{"compound": "N on O's site in amorphous InGaZnO4 (cooled at 3 K/ps)", "system": "at an O site originally bonded to Zn at 1.98 Å, In at 2.15 Å, In at 2.17 Å, In at 2.19 Å", "method": "HISS", "remark": "a learned potential made the glass; not checked against measurements, and a related check on crystals missed; a single hole may be bound too weakly; one site in one model", "transition level ε(+1/0) measured down from the CBM [eV]": 1.60, "transition level ε(0/-1) measured down from the CBM [eV]": 1.31, "transition level ε(+1/0) measured from the VBM [eV]": 1.96, "transition level ε(0/-1) measured from the VBM [eV]": 2.25}
{"compound": "CH4 + bare rutile SnO2(110) system", "system": "0.78 intact molecules per nm²", "method": "ωB97M-V//r2SCAN+rVV10", "remark": "depends on the slab's thickness", "adsorption energy, defined as E(adsorbate/surface) − E(surface) − E(free adsorbate) [eV]": -0.44}